Computed values

CdZnS2 (P63mc), P3m1 configuration, 50% heteroatomic pairs | DFT-PBEsol (remark: doubtful: it includes the strain energy of another functional's geometry) | energy relative to the P3m1 ordering with 25% unlike pairs: -0.347 meV per atom
ScAlO3 (scandium aluminate) (Cm) | rSCAN (remark: doubtful: it includes the strain energy of another functional's geometry) | formation energy: -3.5 eV per atom
GeSi2O6 (C2) | r2SCAN0 | calculated E_g: 7.7 eV
GaN, sheet | rSCAN | calculated E_g: 2.5 eV
BiSbTe3, sheet | DFT-PBEsol | IP: 5.1 eV
Fe2SeTe (P-6m2), uniaxial strain ∥ [1-100]: +1.5% | DFT-PBEsol | unit-cell parameter a: 3.918 Å | unit-cell parameter c: 4.923 Å | density: 8.159 g/cm^3 | mean distance to the closest neighbouring atom: 2.453 Å | smallest first-neighbour distance of tellurium: 2.589 Å | longest Te–neighbour distance in the first coordination sphere: 2.600 Å
AlCNi3 (Pm-3m) | rSCAN | calculated E_g: 0.0 eV
WMoSe6 (Pmma), at 2 GPa | PBE+D3(BJ) | longest Mo–neighbour distance in the first coordination sphere: 2.468 Å | dilatation ΔV/V: -6.342 %
TiNbSi2 (R-3m) | DFT-PBEsol | formation energy: -0.4 eV per atom
EuLi2Ag3 (Cmmm) | DFT-PBEsol | net magnetization: 1.2 μB per atom
SrCa2F6 (P-3m1), biaxial ε_∥ = -3.6%, (0001) plane | PET-MAD-S 1.6 (machine-learned potential) | V/N: 14 Å³ per atom
TaSi (Pnma) | DFT (LDA) | average DOS within approximately ±0.2 eV of the Fermi level: 0.540 states/eV per atom